{"formula": "Ag₂CuC₃N₃S₃", "sg": "Cm", "xc": "HSE06", "computed band gap [eV]": 3.3}